Simulation summary

GGA-PBEsol predicts that the band of the O-H stretch of OH bonded to Si (one mode per cell) at the reacting site after the step O-H* + SiH2I2 → O-SiH2I* + HI on α-cristobalite SiO2(101) with a single-silanol density of 4.9 nm⁻² (1.6 nm² cell) (remark: not checked against measurements; the product may have lower forms; rough, from few k-points) has an infrared intensity (per cell, summed over both in-plane directions) of 1.8 km/mol.